DFT results

According to HSE06, NaTbSe2 in R-3m has a maximum local spin moment of 5.905 Bohr magnetons.
At the SCAN+rVV10 level, a (110)-oriented wolframite nickel tungsten oxide surface (10.6 Å thick layer) (remark: not the ground state; doubtful: it includes the strain energy of another functional's geometry) shows a surface energy per unit area of 1.20 J/m².